DFT results

- orthorhombic scandium orthotantalate (ScTaO₄) in No. 31, (1 0 0) surface plane, 3.9 Å thin film: HISS+SOC IP 9.39 eV
- orthorhombic CsPdRbSe₂(1 0 0) surface in No. 44, 11.5 Å thin film: rev-vdW-DF2 IP 2.69 eV
- tetragonal ordered Hf₀.₅Zr₀.₅SnS₄(1 0 0) surface in No. 119, 12.5 Å thin film: SCAN+rVV10 IP 6.27 eV
- monoclinic ordered Cs₀.₆Rb₀.₄I(1 0 0) surface in No. 12, 7.6 Å thin film: HISS IP 5.65 eV
- CsRhSe2 in P-3m1, (11-20) surface, 7.7 Å film: GGA-PBEsol IP 3.14 eV
- monoclinic RhSbSe₄ in No. 12, 2D slab, 2-layer stack: r2SCAN+D3(BJ) IP 5.79 eV
- trigonal N₃ScY₂(11-20) surface in No. 164, 6.7 Å thin film: r2SCAN+SOC IP 3.11 eV
- trigonal Cd₂P₂Ra(11-20) surface in No. 164, 8.8 Å thin film: GGA-PBEsol IP 3.79 eV
- tetragonal yttrium titanium oxysulfide (Y₂Ti₂O₅S₂) in No. 139, (1 0 1) surface plane, 11.1 Å thin film: r2SCAN+rVV10 IP 5.00 eV
- Al2Se5 in C2/m, sheet, 1 layer: N12-SX IP 5.84 eV
- monoclinic dipotassium cyanamide (K₂CN₂) in No. 12, (1 0 0) surface plane, 5.4 Å thin film: HSE IP 3.19 eV
- tetragonal Al₂CS(1 1 0) surface in No. 122, 7.1 Å thin film: WC IP 5.22 eV
- KLiCu2Cl4 in I222, (001) surface, 4.0 Å film: HISS IP 7.02 eV
- hexagonal nickelous chloride (NiCl₂) in No. 186, 2D slab, 3-layer stack: HSE (remark: doubtful) IP 7.96 eV
- orthorhombic strontium selenite (SrSeO₃) in No. 62, (1 0 0) surface plane, 12.5 Å thin film: LDA IP 5.88 eV
- tetragonal Ba₂CuGe₂O₇(1 0 0) surface in No. 113, 12.7 Å thin film: SOGGA IP 3.99 eV
- monoclinic CSi₆Sn(0 1 0) surface in No. 8, 3.6 Å thin film: TPSS IP 4.74 eV
- MgCd2O3 in Cc, (010) surface, 15.6 Å film: HISS IP 6.97 eV
- monoclinic Br₆CaSn₂ in No. 12, 2D slab, 2-layer stack: rVV10 IP 6.59 eV
- KAs in P212121, (001) surface, 11.5 Å film: r2SCAN+D3(BJ) IP 1.98 eV
- Ge2ZrF8 in C2/m, sheet, 1 layer: vdW-DF3-opt2 IP 7.25 eV
- trigonal ordered Mg₀.₅Hg₀.₅Te(11-20) surface in No. 156, 9.2 Å thin film: HSE IP 5.89 eV
- orthorhombic AgCsKSb(1 1 0) surface in No. 40, 10.2 Å thin film: r²SCAN IP 2.06 eV
- monoclinic scandium orthoaluminate (ScAlO₃) in No. 11, (0 1 0) surface plane, 11.3 Å thin film: HSE12s IP 6.55 eV
- orthorhombic cesium fluoborate (CsBF₄) in No. 62, (0 0 1) surface plane, 11.5 Å thin film: r2SCAN+D3(BJ)-ATM+SOC IP 8.85 eV
- monoclinic rhodium bromide (RhBr₃) in No. 12, 2D slab, 1 monolayer: HSE06+D3 IP 7.16 eV
- rhombohedral ordered In₀.₈₇₅Ga₀.₁₂₅Se in No. 160, 2D slab, 1 monolayer: vdW-DF IP 5.98 eV
- At₄Ba₄Pb, film, in (001) orientation,, ca. 11 Å thick, in the ordered crystal's own setting, outermost At sites occupied by I: r²SCAN IP 3.15 eV
- HfS₆Sn₂, 2D slab: r2SCAN+rVV10 IP 7.19 eV
- BaAuSbSe3 in P21/m, (010) surface, 4.1 Å film: GGA-PBEsol IP 4.76 eV
- monoclinic Cl₂K(0 1 0) surface in No. 12, 6.5 Å thin film: r²SCAN IP 5.79 eV
- YAlN2 in Pna21, (010) surface, 14.0 Å film: GGA-PBEsol IP 3.99 eV